Calculated properties

When tungsten at the vanadium position (site 1 of 3) in TiTa2V3C3 in P3m1 (1 out of 12) is calculated with r2SCAN, the a is 2.996 Å, the lattice constant c is 14.19 Å, the average distance from the dopant site to its 3 nearest neighbors is 2.097 Å and the change in cell volume per atom is 0.538 %.